First-principles data

At the r2SCAN level, a Ga atom (neighbours O at 1.84, 1.84, 1.86 and 1.87 Å; nearest metal Zn at 3.17 Å) in amorphous InGaZnO4 (cooled at 3 K/ps) (defect-free, quenched sample 3) (remark: not checked against measurements; a learned potential made the glass) shows an initial-state contribution to the Ga 1s binding energy shift from the average over Ga atoms in the defect-free film of -0.26 eV.